Calculations on Cs2 F5 Gd1 H1 Na1 [Amm2, no. 38] with an estimate of Ce³⁺'s light (r2SCAN+U ΔSCF and a learned potential's force constants) yield an estimated Stokes shift of Ce³⁺ of 0.31 eV and an estimated width of each of Ce³⁺'s two emission bands at 300 K of 309 meV.